Computed values

With r²SCAN, we obtain for an In atom (bonded to 5 O; 3.09 Å from the defect) at an O vacancy (charge 0; the missing O was bonded to 1 In, 1 Ga and 1 Zn; nearest metals Zn at 1.6 Å, Ga at 1.8 Å, In at 2.5 Å, Zn at 2.6 Å and In at 3.1 Å) in low-density a-InGaZnO4 model with ρ = 5.24 g·cm⁻³ (remark: not checked against measurements; a learned potential made the glass; with the core hole its sign may differ) an initial-state In 1s core-level binding energy shift relative to the In average in the defect-free film of -0.16 eV and a defect-induced initial-state shift in the In 1s binding energy of the same atom of 0.03 eV.
Calculations on an In atom (bonded to 5 O; 2.60 Å from the defect) at an O vacancy holding two H (charge +2; as one H on metal and a hydroxyl; the missing O was bonded to 3 In and 1 Zn; nearest metals Zn at 1.9 Å, In at 2.1 Å, In at 2.2 Å, In at 2.4 Å and In at 3.6 Å) in a-InGaZnO (In:Ga:Zn = 4:1:1) with r²SCAN (remark: not checked against measurements; a learned potential made the glass; without the cell's charged background, about 0.2 eV higher per unit of positive charge; with the core hole its sign may differ) yield an initial-state In 1s core-level binding energy shift relative to the In average in the defect-free film of 0.31 eV and a defect-induced initial-state shift in the In 1s binding energy of the same atom of 0.34 eV.
With r²SCAN, we obtain for an In atom (bonded to 6 O; to 5 O without the defect; 2.89 Å from the defect) at interstitial H (charge -1; as H on metal; nearest metals In at 1.9 Å, In at 1.9 Å, In at 2.9 Å, Zn at 3.3 Å and Ga at 3.4 Å) in a-InGaZnO (In:Ga:Zn = 2:1:1) (remark: not checked against measurements; a learned potential made the glass; usually not the lowest form at this charge; without the cell's charged background, about 0.2 eV higher per unit of positive charge; with the core hole its sign may differ) an initial-state In 1s core-level binding energy shift relative to the In average in the defect-free film of 0.16 eV and a defect-induced initial-state shift in the In 1s binding energy of the same atom of -0.26 eV.
Calculations on an In atom (bonded to 5 O; 2.80 Å from the defect) at interstitial H (charge -1; as a hydroxyl; nearest metals In at 2.6 Å, Ga at 2.6 Å, In at 2.8 Å, In at 2.8 Å and In at 3.1 Å) in a-InGaO (In:Ga = 3:1) with r²SCAN (remark: not checked against measurements; a learned potential made the glass; it may ionize in a larger cell; metals trap two of the electrons, and in HSE06 such forms are almost never as stable as charge +1; includes a lasting rearrangement of the glass; without the cell's charged background, about 0.2 eV higher per unit of positive charge; with the core hole its sign may differ) yield an initial-state In 1s core-level binding energy shift relative to the In average in the defect-free film of -0.02 eV and a defect-induced initial-state shift in the In 1s binding energy of the same atom of 0.17 eV.